Computed values

- Al4Sb3As (P-43m, cubic), I-on-Sb substitution (I_Sb), ordered alloy: DD-RSH-CAM (remark: a further charge may be stable) highest stable charge 2 e, lowest stable charge 0.00 e
- bare Co(0001), C atom (in C2H6Ga; bonded to 3 H and Ga; one of 2 alike) of the adsorbed product of the step GaMe3 → GaMe2* + Me*, coverage 1.19 per nm²: RPBE ΔSCF on r2SCAN+rVV10 geometries (remark: its lab check passed, but had no case like this; the product may have lower forms) core-level C 1s binding energy (from the Fermi level, calibrated to one measured line) 283.22 eV
- amorphous gallium zinc oxide with an atomic Ga:Zn ratio of 1:2, Zn atom (bonded to 4 O at 1.92 to 2.06 Å), pristine, quenched model 6: r2SCAN with semicore states (remark: such values missed their lab check; a learned potential made the glass) quadrupole coupling C_Q of ⁶⁷Zn 19.5 MHz
- CH3 adsorbed at Al/Ni-terminated NiAl(110) with 1.2 nm⁻² of pre-adsorbed iPr-dad, 1.64 nm² cell, iPr-dad: 1,4-diisopropyl-1,4-diazabutadiene: RPBE//rev-vdW-DF2 (remark: the same calculation in rev-vdW-DF2 missed its lab check on clean surfaces; the clean surface's cell may differ in width) change in adsorption energy from the clean surface (positive if weaker) 0.11 eV